Calculated properties

cubic Sr2LaPtO6 in Fm-3m, #225 | r²SCAN | absolute local spin moment on Pt including SOC: 0.08 Bohr magnetons | total spin magnetic moment with spin-orbit coupling: 0.21 μB per formula unit
Ca2Cu2Sn3 in C2/m | r²SCAN | 3d-projected electron count per Cu site in the occupied bands: 9.8 | EF-referenced center of mass of the occupied Cu 3d partial DOS: -3.25 eV | 5s-projected electron count per Sn site in the occupied bands: 1.6 | EF-referenced center of mass of the occupied Sn 5s partial DOS: -7.23 eV | 5p-projected electron count per Sn site in the occupied bands: 3.3 | EF-referenced center of mass of the occupied Sn 5p partial DOS: -2.82 eV
tetragonal BaAg2BSe4 in I-42m, #121 | r²SCAN | formation energy: -0.74 eV per atom
PbCrTeO6 in C2 | r²SCAN | electron mass 12° off the ab-plane normal: 4.0 mₑ | electron effective mass me* along the b direction: 15 mₑ | effective electron mass at 12° to the a direction: 15 mₑ